Compound, Space group, System, Theory, Bulk elastic modulus [GPa]
cubic Sn3Y, Pm-3m, in the USn3 lattice, MACE-MPA-0 (machine-learned potential), 80
V3MoC4, P4/mmm, on the lattice of V3CrC4, MACE-MPA-0 (machine-learned potential), 445